Simulation summary

aqueous cleavage of the Si-H bond of Si(OSiH3)3-H (a cluster model of silicon's native oxide) by water (helped by H3PO4), 3 additional explicit water molecules, 1 M etchant, associative mechanism
functional: PBE0-D3(BJ)/SMD//B3LYP-D4
remark: this method missed its lab check; in ωB97M-V/SMD it lies below a neighboring minimum, so is no barrier from that side
ΔG_TS1 relative to the sum of the isolated reactants (Si–O bond making, T = 25 °C): 73.8 kJ/mol

rupture of the silicon–oxygen bond of the low-k organosilicate model compound Si(CH3)2F-OSiH3 by H3PO4 in an aqueous medium, 3 additional explicit water molecules, 1 M etchant, associative mechanism
functional: LC-ωPBE-D3(BJ)/SMD//B3LYP-D4
remark: this method missed its lab check; in ωB97M-V/SMD it lies below a neighboring minimum, so is no barrier from that side
ΔG_TS1 relative to the sum of the isolated reactants (Si–O bond making, T = 25 °C): 75.5 kJ/mol

the aqueous oxidation of the Ge-H bond of GeH(SiH3)F-H (a cluster model of SiGe) by H2O2, 3 further explicit waters, etchant at 1 mol/L, multistep oxidation
functional: ωB97M-V/SMD//B3LYP-D4
remark: this method missed its lab check; in ωB97M-V/SMD it lies below a neighboring minimum, so is no barrier from that side
ΔG(separated reactants → TS1) for Ge-O formation with 2 H transfers at 25 °C: 64.1 kJ/mol

aqueous oxidation of the Si-H bond of Si(OSiH3)3-H (a cluster model of silicon's native oxide) by HOCl, 3 additional explicit water molecules, 1 M etchant, stepwise oxidation
functional: LC-ωPBE-D3(BJ)/SMD//B3LYP-D4
remark: this method missed its lab check; in ωB97M-V/SMD it lies below a neighboring minimum, so is no barrier from that side
ΔG_TS1 referenced to the separate reactants (Si–O bond making and H transfer, T = 25 °C): 65.6 kJ/mol

Ge-Ge bond breaking by HF in aqueous germanium etching (cluster model GeH2F-GeH3), 3 additional explicit water molecules, 1 M etchant, associative mechanism
functional: r2SCAN-D4/SMD//B3LYP-D4
remark: this method missed its lab check; in ωB97M-V/SMD it lies below a neighboring minimum, so is no barrier from that side
ΔG(separated reactants → TS1) for Ge-F formation with 2 H transfers at 25 °C: 32.0 kJ/mol

In–O bond cleavage in the indium silicate cluster model [In(OH)3–OSi(OH)3]⁻ by aqueous H3PO4, 3 additional explicit water molecules, 1 M etchant, pathway in which the metal first binds the incoming group
functional: ωB97M-V/C-PCM//B3LYP-D4
remark: this method missed its lab check; no saddle was found, so a constrained structure stands in for it; includes the metal's uptake of water; the metal may hold too few waters; forms with a further bridge, which can be much lower, were left out
ΔG_TS1 relative to the sum of the isolated reactants (In–O bond making, T = 25 °C): -26.4 kJ/mol

the aqueous cleavage of the Si-Ge bond of SiF3-GeH3 (a cluster model of SiGe) by OH⁻, 3 further explicit waters, etchant at 1 mol/L, associative path
functional: PBE0-D3(BJ)/SMD//B3LYP-D4
remark: this method missed its lab check; no saddle was found, so a constrained structure stands in for it
ΔG_TS1 relative to the sum of the isolated reactants (Si–O bond making, T = 25 °C): 44.5 kJ/mol
Gibbs energy change from the isolated reactants to the fourth transition state (silicon–oxygen bond formation) at 25 °C: -20.9 kJ/mol

Si–Si bond scission by aqueous HF2⁻ in SiH2(OH)-Si(SiH3)2GeH3 (SiGe cluster model), 3 additional explicit water molecules, 1 M etchant, associative mechanism
functional: PBE0-D3(BJ)/SMD//B3LYP-D4
remark: this method missed its lab check; no saddle was found, so a constrained structure stands in for it
ΔG(separated reactants → TS1) for Si-O formation with 2 H transfers at 25 °C: 80.4 kJ/mol

aqueous cleavage of the Ge-O bond of GeF3-OSiH3 (a cluster model of SiGe's oxide) by H2O2 (keeping its O-O bond), 3 additional explicit water molecules, 1 M etchant, associative mechanism
functional: ωB97M-V/C-PCM//B3LYP-D4
remark: this method missed its lab check; no saddle was found, so a constrained structure stands in for it
ΔG_TS1 referenced to the separate reactants (Ge–O bond making and H transfer, T = 25 °C): 40.1 kJ/mol

reaction of the F⁻ anion with Ge(GeH3)2(OH)–SiH3 (model compound for SiGe) that cleaves the Ge–Si linkage in water, 1 M etchant, +3 explicit H2O, direct reaction, no adduct formed
functional: LC-ωPBE-D3(BJ)/SMD//B3LYP-D4
remark: this method missed its lab check; no saddle was found, so a constrained structure stands in for it
Gibbs free energy of the first transition state (Ge-F bond formation and Ge-Si bond cleavage) relative to the separated reactants at 25 °C: 155.7 kJ/mol

aqueous cleavage of the Si-O bond of Si(OSiH3)2(OH)-OSiH3 (a cluster model of SiO2) by water (helped by NH4⁺), 3 additional explicit water molecules, 1 M etchant, associative mechanism
functional: LC-ωPBE-D3(BJ)/SMD//B3LYP-D4
remark: this method missed its lab check; in ωB97M-V/SMD it lies below a neighboring minimum, so is no barrier from that side
ΔG(separated reactants → TS1) for Si-O formation with 2 H transfers at 25 °C: 81.0 kJ/mol
free energy of the hydrogen-transfer transition state TS2 with respect to the isolated reactants at 25 °C: 78.6 kJ/mol
free energy of the third transition state (Si-O bond breaking) with respect to the isolated reactants at 25 °C: 81.1 kJ/mol

the aqueous oxidation of the Ge-H bond of GeF3-H by peracetic acid, 3 further explicit waters, etchant at 1 mol/L, multistep oxidation
functional: ωB97M-V/SMD//B3LYP-D4
remark: this method missed its lab check; no saddle was found, so a constrained structure stands in for it; in ωB97M-V/SMD it lies below a neighboring minimum, so is no barrier from that side
ΔG_TS1 referenced to the separate reactants (Ge–O bond making and H transfer, T = 25 °C): 33.1 kJ/mol

the aqueous oxidation of the Si-Si bond of Si(OH)2F-SiH3 (a cluster model of silicon) by H2O2, 3 further explicit waters, etchant at 1 mol/L, multistep oxidation
functional: PBE0-D3(BJ)/SMD//B3LYP-D4
remark: this method missed its lab check; in ωB97M-V/SMD it lies below a neighboring minimum, so is no barrier from that side
ΔG_TS1 referenced to the separate reactants (Si–O bond making and H transfer, T = 25 °C): 44.2 kJ/mol

the aqueous cleavage of the Si-O bond of Si(OSiH3)F2-OSiH3 (a cluster model of SiO2) by F⁻ with NH4⁺, 3 further explicit waters, etchant at 1 mol/L, its parts already together, associative path
functional: LC-ωPBE-D3(BJ)/SMD//B3LYP-D4
remark: this method missed its lab check; in ωB97M-V/SMD it lies below a neighboring minimum, so is no barrier from that side
ΔG_TS1 relative to the sum of the isolated reactants (Si–F bond making, T = 25 °C): 18.5 kJ/mol
TS4 Gibbs energy ΔG referenced to the separate reactants at 25 °C (Si–O bond rupture): 37.7 kJ/mol

Si(OH)3–OSi(OH)3 + H2O (aqueous Si–O cleavage assisted by H2SO4, SiO2 cluster model), associative reaction path, 1 M etchant as a preformed complex, 3 added explicit waters
functional: ωB97M-V/SMD//B3LYP-D4
remark: this method missed its lab check; in ωB97M-V/SMD it lies below a neighboring minimum, so is no barrier from that side
ΔG_TS1 relative to the sum of the isolated reactants (Si–O bond making, T = 25 °C): 54.0 kJ/mol

the aqueous cleavage of the Si-O bond of Si(CH3)-O at a corner of the cage Si4O6, whose other corners bear H (a cluster model of a low-k organosilicate) by HF with H3O⁺, 3 further explicit waters, etchant at 1 mol/L, its parts already together, associative path
functional: ωB97M-V/SMD//B3LYP-D4
remark: this method missed its lab check; in ωB97M-V/SMD it lies below a neighboring minimum, so is no barrier from that side
ΔG(separated reactants → TS1) for Si-F formation with 2 H transfers at 25 °C: 66.8 kJ/mol

aqueous oxidation of the Si-Si bond of Si(OSiH3)(SiH3)2-SiH3 (a cluster model of silicon under its native oxide) by HO2⁻, 3 additional explicit water molecules, 1 M etchant, stepwise oxidation
functional: PBE0-D3(BJ)/SMD//B3LYP-D4
remark: this method missed its lab check; in ωB97M-V/SMD it lies below a neighboring minimum, so is no barrier from that side
ΔG_TS1 relative to the sum of the isolated reactants (Si–O bond making, T = 25 °C): 24.7 kJ/mol

splitting of SiCl3-Cl at the Si-Cl bond by F⁻ under aqueous conditions, 3 additional explicit water molecules, 1 M etchant, associative mechanism
functional: r2SCAN-D4/SMD//B3LYP-D4
remark: this method missed its lab check; in ωB97M-V/SMD it lies below a neighboring minimum, so is no barrier from that side
ΔG_TS1 relative to the sum of the isolated reactants (Si–F bond making, T = 25 °C): 39.7 kJ/mol

Y–O bond cleavage in Y(OH)2(H2O)-OY(OH)2(H2O) (a cluster model of Y2O3) by H3PO4 in aqueous solution, 3 additional explicit water molecules, 1 M etchant, pathway in which the metal first binds the incoming group
functional: ωB97M-V/C-PCM//B3LYP-D4
remark: this method missed its lab check; no saddle was found, so a constrained structure stands in for it; in ωB97M-V/SMD it lies below a neighboring minimum, so is no barrier from that side; includes the metal's uptake of water; the metal may hold too few waters; forms with a further bridge, which can be much lower, were left out
ΔG_TS1 relative to the sum of the isolated reactants (Y–O bond making, T = 25 °C): -120.3 kJ/mol

aqueous Ga(OH)2(H2O)-AsH2 + OH⁻ reaction (Ga–As cleavage, GaAs cluster model), 6 additional explicit water molecules, 1 M etchant, hydrolysis
functional: PBE0-D3(BJ)/SMD//B3LYP-D4
remark: this method missed its lab check; no saddle was found, so a constrained structure stands in for it; includes the metal's uptake of water; the metal may hold too few waters
Gibbs energy of the first transition state relative to the separated reactants (Ga-As breaks, 25 °C): 16.5 kJ/mol

the aqueous cleavage of the Ge-Ge bond of Ge(GeH3)3-GeH3 (a cluster model of germanium) by F⁻, 3 further explicit waters, etchant at 1 mol/L, direct path with no adduct
functional: LC-ωPBE-D3(BJ)/SMD//B3LYP-D4
remark: this method missed its lab check; in ωB97M-V/SMD it lies below a neighboring minimum, so is no barrier from that side
Gibbs free energy of the first transition state (Ge-F bond formation and Ge-Ge bond cleavage) relative to the separated reactants at 25 °C: 168.8 kJ/mol

the aqueous cleavage of the Si-O bond of SiH3-OSiH3 (a cluster model of hydrogen silsesquioxane) by acid hydrolysis with H3O⁺, 3 further explicit waters, etchant at 1 mol/L, associative path
functional: ωB97M-V/C-PCM//B3LYP-D4
remark: this method missed its lab check; no saddle was found, so a constrained structure stands in for it; in ωB97M-V/SMD it lies below a neighboring minimum, so is no barrier from that side; probably too high, as the hydronium must stay beside the bond
ΔG_TS1 relative to the sum of the isolated reactants (Si–O bond making, T = 25 °C): 82.3 kJ/mol

reaction of OH⁻ with GeH2(GeH3)-H (a germanium cluster model) in water that breaks the Ge–H bond, 1 M etchant, +3 explicit H2O, direct reaction, no adduct formed
functional: PBE0-D3(BJ)/SMD//B3LYP-D4
remark: this method missed its lab check; no saddle was found, so a constrained structure stands in for it
Gibbs energy of the first transition state relative to the separated reactants (Ge-O forms, Ge-H breaks and H transfer, 25 °C): 130.5 kJ/mol

the aqueous cleavage of the Si-O bond of SiH2(OSiH3)-OSiH3 (a cluster model of hydrogen silsesquioxane) by water, 3 further explicit waters, in pure water, associative path
functional: ωB97M-V/SMD//B3LYP-D4
remark: this method missed its lab check; in ωB97M-V/SMD it lies below a neighboring minimum, so is no barrier from that side; the vibrations don't confirm a saddle
ΔG_TS1 relative to the sum of the isolated reactants (Si–O bond making, T = 25 °C): 39.9 kJ/mol